DFT results

r2SCAN meta-GGA run on Y₃Ag₂Al₉ in Immm finished: colour CIELAB (L*) = 82, colour CIELAB (a*) = 1, colour CIELAB (b*) = 0.00, colour CIELAB (C*) = 1